According to SevenNet-l3i5 (machine-learned potential), a nanosheet of ZrHf2Se6 (+3% biaxial strain in its plane) has an elastic strain energy of 15.81 meV/atom and a mean in-plane stress (σ_xx + σ_yy)/2 (negative in compression) of 1.925 N/m.
At the PET-OMAD-S+D3(BJ) (machine-learned potential) level, GaAl2InPAs3 (Pm, no. 6) (+1% biaxial strain in the (001) plane) shows an elastic strain energy of 1.946 meV/atom and an average of the two in-plane principal stresses (tension taken as positive) of 1.361 GPa.
According to MACE-MPA-0 (machine-learned potential), Li2MnF4 (Cmmm) (-2% biaxial strain in the (001) plane) has an elastic strain energy of 3.033 meV/atom and an average of the two in-plane principal stresses (tension taken as positive) of -2.002 GPa.
According to PBE, ZnNa2Si2O6 (Fdd2, no. 43) (+2.25% uniaxial strain along [010]) has an elastic strain energy of 1.524 meV/atom and a uniaxial normal stress (compression negative) of 1.727 GPa.
At the SevenNet-l3i5 (machine-learned potential) level, orthorhombic magnesium germanium nitride (Pna2_1, no. 33) (-0.75% uniaxial strain along [001]) shows an elastic strain energy of 0.491 meV/atom and a uniaxial normal stress (compression negative) of -1.726 GPa.
At the MEAM (force field) level, NiCo6Fe7 (P2/m, no. 10) (-0.5% biaxial strain in the (001) plane) shows an elastic strain energy of 0.384 meV/atom and an average of the two in-plane principal stresses (tension taken as positive) of -1.036 GPa.
At the PET-OMAD-S+D3(BJ) (machine-learned potential) level, ZnMg3S4 (Pm-3m, no. 221) (-2.25% biaxial strain in the (001) plane) shows an elastic strain energy of 10.89 meV/atom and an average of the two in-plane principal stresses (tension taken as positive) of -4.906 GPa.
According to MACE-MPA-0 (machine-learned potential), BaSrFeBiO6 (F-43m) (+3.6% biaxial strain in the (001) plane) (remark: not the ground state) has an elastic strain energy of 23.19 meV/atom and an average of the two in-plane principal stresses (tension taken as positive) of 6.797 GPa.
At the PET-OMat-S (machine-learned potential) level, Mn2Ir4HgGe (R-3m) (+1.5% biaxial strain in the (0001) plane) shows an elastic strain energy of 6.929 meV/atom and an average of the two in-plane principal stresses (tension taken as positive) of 4.884 GPa.
At the r²SCAN level, SnGeSi2O8 (C2, no. 5) (+2% biaxial strain in the (010) plane, other dimensions held) shows an elastic strain energy of 0.605 meV/atom and an average of the two in-plane principal stresses (tension taken as positive) of 0.762 GPa.
According to GFN1-xTB (tight binding), GeSi7 (P-43m, no. 215) (+1% uniaxial strain along [111]) has an elastic strain energy of 0.941 meV/atom and a uniaxial normal stress (compression negative) of 1.340 GPa.
According to MACE-MPA-0 (machine-learned potential), NiZrSi2 (Pmn2_1, no. 31) (+1% biaxial strain in the (001) plane, other dimensions held) has an elastic strain energy of 3.273 meV/atom and an average of the two in-plane principal stresses (tension taken as positive) of 3.582 GPa.